ωB97M-V//r2SCAN+rVV10 gives the reaction Ti* + 4 F* + 4 SiH4(g) → Ti vacancy + TiH4(g) + 4 SiH3F(g) at a top Ti atom (originally bonded to 4 O and 2 F) on fluorinated anatase TiO2(101) at 10.3 F/nm² (1.16 nm² cell) (remark: r2SCAN+rVV10 missed its lab check on which materials etch) an overall reaction energy per atom removed of 7.64 eV.

r2SCAN+rVV10 predicts that the reaction Hf* + 4 F* + Ga(NMe2)3(g) → Hf vacancy + HfF3(NMe2)(g) + GaF(NMe2)2(g) at a top Hf atom (originally bonded to 6 F) on HfF4 (-111) (1.78 nm² cell) (remark: this method missed its lab check on which materials etch) has an overall reaction energy per atom removed of 3.32 eV.